First-principles data

Ga2SbP (No. 122) by HSE06 hybrid DFT => theoretical energy band gap 1.58 eV
InAl3Sb4 (No. 31) by HSE06 hybrid DFT => theoretical energy band gap 1.41 eV